Calculated properties

Calculations on double perovskite Ba2HoNbO6 with r2SCAN0 (remark: without LO-TO splitting) yield a highest Γ-point phonon frequency of 844 1/cm.